At the HSE06 on r²SCAN geometries level, a Ga atom (bonded to 4 O; 3.67 Å from the defect) at an O vacancy (charge +2; the missing O was bonded to 1 In and 2 Ga; nearest metals Ga at 1.9 Å, Ga at 2.0 Å, In at 2.6 Å, In at 3.0 Å and Zn at 3.5 Å) in amorphous InGaZnO₄ with a low mass density of 5.24 g cm⁻³ (remark: such values missed their lab check; a learned potential made the glass) shows a ⁷¹Ga QCC (C_Q) of -9.8 MHz.